Simulation summary

With DFT (r2SCAN), we obtain for a Zn atom (bonded to 4 O; 2.54 Å from the defect) at interstitial H (charge +1; as a hydroxyl; nearest metals Zn at 2.5 Å, In at 2.6 Å, Ga at 2.9 Å, Zn at 2.9 Å and Zn at 3.1 Å) in amorphous InGaZnO4 (cooled at 3 K/ps) (remark: such values missed their lab check; a learned potential made the glass; includes a lasting rearrangement of the glass) a quadrupole coupling C_Q of ⁶⁷Zn of 27.0 MHz and a field-gradient asymmetry η of 0.73.